C96H54 model of a-C:H at 36 at% H, reaction C=C + HBr → C(Br)-CH of one molecule with one C=C bond, at one 1.34 Å bond picked as typical, with the attacked C bonded to 1 H and 2 C, and the double bond's other C to 3 C at angles of 114° and 123° to the bond, at the transition state by r2SCAN+rVV10 (remark: the glass is a bond-switching model; the highest of 2 saddles) → Bader charge of the attacked C -0.03 e, Bader charge of the double bond's other C 0.04 e, Bader charge of the molecule's Br -0.38 e, Bader charge of the transferred H 0.09 e